Simulation summary

When an extra Zn atom in amorphous TaN (relaxed from the largest voids, mean over sites) is calculated with RPBE on r²SCAN geometries (remark: the same calculation in r2SCAN missed its lab check; a learned potential made the glass; the glass settled further at some sites; an estimate, as the glass settled further at some sites; single hops understate the barrier to diffusion), the solution energy at the transition state of the lowest-barrier hop (bulk Zn reference) is 2.73 eV.